{"formula": "SnO (tin(II) oxide)", "case": "F_O in a sheet, F doping level: 12.5%", "xc": "LDA", "work function φ [eV]": 3.2}
{"formula": "InGaAl3As5", "sg": "No. 160", "case": "(11-20) surface plane, d_slab = 8.2 Å", "xc": "LDA", "remark": "doubtful: it includes the strain energy of another functional's geometry", "surface energy [J/m2]": 0.8}